Computed values

Task: estimate the DFT (r2SCAN) result for a symmetric Σ7 (321)[$\bar{1}$11] tilt grain boundary in RuAl (CsCl structure) decorated with Cl on Ru sites (3.0 solute atoms per nm²) (remark: the solute changed the boundary's structure).
Answer: minimum Cl-Ru internuclear distance 2.37 Å, minimum Cl-Al internuclear distance 2.46 Å, QTAIM (Bader) atomic charge of the Cl solute -0.80 e and increase in normal expansion over the pure, solute-free grain boundary 0.43 Å